First-principles data

Tl$_{2}$BaSb (P4mm) by r2SCAN+rVV10 => resistivity–mean free path product along the worst axis 148 ×10⁻¹⁶ Ω m²
TaV6Al (Amm2) by r2SCAN meta-GGA => resistivity–mean free path product along the worst axis 19.1 ×10⁻¹⁶ Ω m²
Sc$_{6}$BSe$_{5}$ (C2/m) by r2SCAN meta-GGA => resistivity–mean free path product along the worst axis 19.9 ×10⁻¹⁶ Ω m²
AlInAuCa (Amm2) by r2SCAN meta-GGA => resistivity–mean free path product along the worst axis 33.3 ×10⁻¹⁶ Ω m²
CaMnIn4O8 (R3m) by r2SCAN+U => resistivity–mean free path product along the worst axis 508 ×10⁻¹⁶ Ω m²
Co6Ge2Si (Amm2) by r2SCAN meta-GGA => resistivity–mean free path product along the worst axis 61.4 ×10⁻¹⁶ Ω m²
Cu5Zn7In (Imm2) by r2SCAN meta-GGA => resistivity–mean free path product along the worst axis 18.3 ×10⁻¹⁶ Ω m²
CuTi$_{3}$O (Cmcm) by r2SCAN meta-GGA => resistivity–mean free path product along the worst axis 36.5 ×10⁻¹⁶ Ω m²
Ir$_{8}$Mg$_{3}$B$_{6}$ (Fmmm) by r2SCAN meta-GGA => resistivity–mean free path product along the worst axis 34.0 ×10⁻¹⁶ Ω m²
ordered Ba$_{0.5}$Ca$_{0.5}$Au (P4/mmm) by r2SCAN meta-GGA => resistivity–mean free path product along the worst axis 14.3 ×10⁻¹⁶ Ω m²
PtPd$_{2}$MgB (P4/mmm) by r2SCAN meta-GGA => resistivity–mean free path product along the worst axis 12.1 ×10⁻¹⁶ Ω m²
Cr$_{2}$P$_{3}$O$_{12}$ (R$\bar{3}$) by r2SCAN+U => resistivity–mean free path product along the worst axis 136 ×10⁻¹⁶ Ω m², transport spin polarization 100 %
HfNbMo6 (Amm2) by r2SCAN meta-GGA => resistivity–mean free path product along the worst axis 9.32 ×10⁻¹⁶ Ω m²
EuAg2InS4 (I-42m) by r2SCAN meta-GGA => resistivity–mean free path product along the worst axis 120 ×10⁻¹⁶ Ω m², transport spin polarization -28 %
Al$_{4}$Ga$_{3}$CuLa$_{2}$ (P$\bar{4}$m2) by r2SCAN meta-GGA => resistivity–mean free path product along the worst axis 61.4 ×10⁻¹⁶ Ω m²
ScAgGa2 (P4/mmm) by r2SCAN meta-GGA => resistivity–mean free path product along the worst axis 11.4 ×10⁻¹⁶ Ω m²